Simulation summary

crystal, space group, system, functional, remark, result
formation of the InH⁻ product ion from gas-phase InH(OH)⁻ by OH loss, -, -, ωB97M-V//ωB97X-D3(BJ), not checked against measurements, energy of dissociation at 0 K 3.88 eV
the reaction CH3N* → CH2N* + H* on Rh(111), -, -, harmonic transition-state theory on rev-vdW-DF2, this method missed its lab check on barriers, "log10 k_fwd (s⁻¹) at 200 °C 4.4; log10 k_fwd (s⁻¹) at 300 °C 5.9; log10 k_fwd (s⁻¹) at 400 °C 6.9; log10 of the site-normalized backward rate constant in s⁻¹ at unit coverages, 300 °C 6.5"
Cu, Fm-3m, "N-N pair (interstitial N), 108-site supercell, 3.71 Å apart, sharing 1 host neighbour, each N beside 6 Cu", DFT (r2SCAN), not checked against measurements, binding energy of the complex (positive if association is favoured) 0.150 eV
quartz (silicon(IV) oxide), #154, "magnesium substitutional on silicon paired with a carbon substitutional on oxygen, charge 0, spin 1, about C1 symmetry, nucleus: O with 1 C at 1.35 Å, 1 Si at 1.69 Å and 1 Mg at 2.13 Å, 1.35 Å from the atom with the most spin", hybrid DFT (HSE06), the ground state is unsure, Fermi contact hyperfine coupling a_iso of ¹⁷O -8.00 MHz; anisotropic ¹⁷O hyperfine coupling constant b (A∥ = a + 2b) 8.16 MHz; e²qQ/h for ¹⁷O -8.63 MHz; electric field gradient asymmetry parameter 0.44; atomic spin population (Voronoi partitioning) 0.176 electrons; net s-electron spin within the atom's projector augmented-wave sphere 0.002 electrons
"dimerized Si(100)-(2×1), θ(H) = 1 ML, one H on every dimer atom", -, "reaction Si-H* + SiMe3(NC4H8) → Si-SiMe3* + pyrrolidine (ligand exchange on a hydrogen-ended surface), lateral cell area of 1.18 nm²", r²SCAN+rVV10, -, bond distance of the new Si-Si bond in the product state 2.38 angstrom
second intermediate in the aqueous cleavage of the Si-Si bond of SiH2(OH)-SiH2SiH3 (a cluster model of silicon) by HF, -, "3 further explicit waters, etchant at 1 mol/L, associative path; at this point: with the bond broken and a new group on the center", ωB97M-V/SMD//B3LYP-D4, -, IAO charge on the central Si atom 1.43 e; IAO charge q(Si) of the leaving atom -0.32 e; Wiberg bond order (WBO) of the new silicon–fluorine bond 0.59
decomposition of surface-bound BH2 to surface-bound BH and hydrogen adatom on Ru(0001), -, -, harmonic transition-state theory on optB88-vdW//rev-vdW-DF2, the same calculation in rev-vdW-DF2 missed its lab check on barriers, "log10 k_fwd (s⁻¹) at 200 °C 12.7; log10 k_fwd (s⁻¹) at 300 °C 12.9; log10 k_fwd (s⁻¹) at 400 °C 13.1; log10 of the site-normalized backward rate constant in s⁻¹ at unit coverages, 300 °C 11.6"
titanium diphosphide, #62, "r2SCAN-relaxed structure, b < a < c", hybrid DFT (HSE06), -, "ρ₀λ product along a (constant mean free path approximation) 37.2 ×10⁻¹⁶ Ω m²; ρλ along the b axis at constant λ 34.9 ×10⁻¹⁶ Ω m²; resistivity–mean free path product for transport along c, constant-λ approximation 80.1 ×10⁻¹⁶ Ω m²; ratio λ/⟨σ⟩ of mean free path to direction-averaged conductivity (constant λ) 44.1 ×10⁻¹⁶ Ω m²"
electron-induced dipolar dissociation of gaseous TaO(OH)2 into O⁻ and Ta(OH)2⁺, -, -, CCSD(T)//ωB97X-D3(BJ), not checked against measurements; a ground state's spin is unsure, thermodynamic threshold (T = 0 K) 13.51 eV
"H atom transfer from adsorbed CH2CHC to the Si-terminated Mo3Si(110) surface, leaving CHCHC*", -, -, r²SCAN+rVV10//rev-vdW-DF2, the same calculation in rev-vdW-DF2 missed its lab check, Ea from the adsorbed reactant 0.82 eV
CuBe, Pm-3m, -, r²SCAN + SOC, not checked against measurements, "product of bulk resistivity and electron mean free path, ρ₀λ, for constant mean free path 6.35 ×10⁻¹⁶ Ω m²"
alpha-aluminum(III) oxide, -, "hydrogen interstitial paired with a magnesium substitutional on aluminum, charge 0, atom: Mg with 6 O at 1.87 to 2.22 Å and 1 H at 1.97 Å, part of the defect", HSE06 ΔSCF on r²SCAN geometries, "such values missed their lab check, which had only other elements; the frozen core may make Mg's shifts 10 to 20% too large", Mg 2p BE shift referenced to the magnesium-on-aluminum defect with charge -1 0.77 eV
"GaAs(110), with one OH on each top Ga and one H on each top As", -, "etch step *Ga + *AsH2 + HF(g) → *Ga-F + AsH3(g) (HF turning AsH2 into AsH3; once the site has reacted with 1 HF), A = 1.35 nm² per surface cell", RPBE//r²SCAN+rVV10, "not checked against measurements; a surface atom is also pulled from its site; the surface is metastable, as it has a lower form", "reaction energy ΔE = E(separated products) − E(separated reactants) -0.54 eV; reaction energy from the separated reactants to the adsorbed products, before desorption 0.54 eV"
second intermediate in the aqueous cleavage of the Sn-N bond of Sn(OH)3-NHSn(OH)3 (a cluster model of the oxidised surface of a nitride of Sn) by HF2⁻, -, "3 further explicit waters, etchant at 1 mol/L, a path on which the metal first binds the new group; at this point: with the bond whole and a new group other than water on the metal", B3LYP-D4/C-PCM, -, Sn(central)–N(leaving) bond length 2.205 angstrom
RuSi, Pm-3m, "Cl trapped at a vacancy of Si, Cl next to 8 Ru and 6 Si, including the vacancy's formation, Cl taken from HCl with release of H2, removed Si referred to the pure element", RPBE on rescaled r²SCAN geometries, not checked against measurements, solution energy without ZPE correction 5.08 eV; solution energy including r2SCAN zero-point energy 5.07 eV
non-crystalline InGaZnO4, -, "O atom (bonded to 2 In and 1 Ga at 1.82 to 2.12 Å), defect-free, melt-quenched sample 1", HSE06 on r²SCAN geometries, such values missed their lab check; a learned potential made the glass, NQCC C_Q for ¹⁷O 4.19 MHz
Me-amd-covered Al/Sc-terminated Al3Sc(111), -, "2.03 nm² cell, Me-amd: N,N'-dimethylacetamidinate", r²SCAN+rVV10//rev-vdW-DF2, not checked against measurements, "average formation energy ΔE_form per adsorbed species at 0.5 adsorbates/nm², with gaseous CH4, NH3 and H2 as references 3.25 eV; average formation energy ΔE_form per adsorbed species at 1.0 adsorbates/nm², with gaseous CH4, NH3 and H2 as references 3.25 eV; average formation energy ΔE_form per adsorbed species at 1.5 adsorbates/nm², with gaseous CH4, NH3 and H2 as references 3.23 eV; average formation energy ΔE_form per adsorbed species at 2.0 adsorbates/nm², with gaseous CH4, NH3 and H2 as references 3.27 eV; average formation energy ΔE_form per adsorbed species at 2.5 adsorbates/nm², with gaseous CH4, NH3 and H2 as references 3.42 eV; average formation energy ΔE_form per adsorbed species at 3.0 adsorbates/nm², with gaseous CH4, NH3 and H2 as references 3.50 eV"
chlorine at the coincidence-lattice interface between the (111) face of Cu and the (0001) face of Ru, -, "Γ = 1/0.72 atoms/nm², 13:12 interface supercell, twisted by 16.1°, Ru lattice strained -2.7% and -2.7%", DFT (r2SCAN), "not checked against measurements; an idealized interface, with no sites tried inside the Ru; the conductor would break within itself first", "free-surface segregation energy E_seg (substitutional site in bulk Cu → Ru fracture surface, negative if bound) -4.05 eV"
OH-terminated amorphous HfO2 (6.7 OH nm⁻²), -, "reaction C6H11* + H2 → C6H12 + H* at a full inhibitor layer of 3-hexyne (bound by hexyne + H* → C6H11*; 2.5 per nm²), slab cell with a surface area of 1.19 nm²", ωB97M-V//r²SCAN+rVV10, r2SCAN+rVV10 missed its lab check on layers' densities and losses; a higher saddle may lie on the way; one patch of a glass that a learned potential made, activation barrier relative to the adsorbed state 3.30 eV; TS energy relative to separated reactants 3.14 eV
amorphous MoO3 with 4.1 × 10¹⁴ OH/cm² (model of Mo native oxide), -, "reaction [C2H3O2]* + Hf(NMe2)4 → NMe2* + [C2H3O2]Hf(NMe2)3* (Hf(NMe2)4 = tetrakis(dimethylamido)hafnium) at a full inhibitor layer of acetic acid (bound by AcOH + OH* → C2H3O2* + H2O; 4.1 per nm²), 1.46 nm² surface unit cell, gas-phase pressure of 10 Pa", transition-state theory on rev-vdW-DF2//r²SCAN+rVV10, "not checked against measurements; a lower path may exist; a structure isn't fully relaxed; from a constrained structure, not a true saddle; includes a rearrangement of the surface; one patch of a glass that a learned potential made; the reference layer relaxed to a lower form; with estimated vibrations", "log10 of the one-way (forward) rate per site in s⁻¹ at 250 °C, with no reverse reaction 3.1"
rutile tin(IV) oxide, #136, "V_O, defect charge +2, concentration 1e20 cm⁻³, carrier-phonon scattering not included", HSE06 (partly with r²SCAN force constants) + T-matrix and Boltzmann transport, the same calculation in r2SCAN missed its lab check on dopants that give free carriers; the defect's scattering is probably a little low; a lower structure may have been missed; this charge state may not be the stable one, in-plane (⊥ c) lattice thermal conductivity at 300 K 29.4 W/(m·K); phonon thermal conductivity parallel to the c-axis at T = 300 K 45.0 W/(m·K)
bimolecular gas-phase abstraction step SiH3 + HfF4 → SiH3F + HfF3, -, -, PW6B95-D3(BJ)//ωB97X-D3(BJ), the same calculation in ωB97M-V missed its lab check on activation energies; the saddle lies below the separated products; strong spin-orbit coupling is left out, "enthalpy of activation at 298 K (doublet pathway, from separated reactants) 31.5 kJ mol⁻¹"
SiN adsorbed on the Mo(110) surface, -, -, rev-vdW-DF2, this method missed its lab check, "ΔEf (vs. NH3(g), SiH4(g), H2(g)) -1.69 eV"
amorphous In-Ga-Zn oxide (In:Ga:Zn = 1:3:6), -, "O atom (bonded to 2 In and 1 Zn; to 1 In, 1 Ga and 2 Zn without the defect; 2.15 Å from the defect) at an O vacancy holding one H (charge +1; as H on metal; the missing O was bonded to 2 In, 1 Ga and 1 Zn; nearest metals In at 1.8 Å, Zn at 2.2 Å, Ga at 2.2 Å, In at 2.5 Å and Zn at 3.4 Å)", LAK on r²SCAN geometries, such values missed their lab check; a learned potential made the glass; includes a lasting rearrangement of the glass, NQCC C_Q for ¹⁷O 4.60 MHz